Simulation summary

- Si(111), with one Cl on each top Si atom, etch step (*Si)2SiCl2 + F2(g) → (*Si)SiCl2F + *SiF (F2 breaking the Si-Si back bond; once the site has reacted with 1 Cl2), 1.15 nm² cell: RPBE//r2SCAN+rVV10 (remark: r2SCAN+rVV10 missed its lab check on barriers; a lower path may exist; a structure isn't fully relaxed; an adsorbed atom starts beneath the surface; includes the strain of a crowded layer) ΔE‡ relative to the adsorbed state 0.73 eV, energy of the transition state relative to the isolated reactants 0.81 eV, maximum energy climb along the reaction path, from any state to a later one 0.81 eV
- dehydrated a-SiO2 (1.4 free OH nm⁻², strained and exposed Si), reaction PH3 → PH2* + H* (with the H going to the surface's O, opening one of the surface's Si-O bonds), supercell area of 1.45 nm²: ωB97M-V//r2SCAN+rVV10 (remark: r2SCAN+rVV10 missed its lab check on barriers; one patch of a glass that a learned potential made; the slab has a lower form) ΔE‡ (from the adsorbed state) 1.13 eV, apparent barrier (transition state vs. separated reactants) 0.57 eV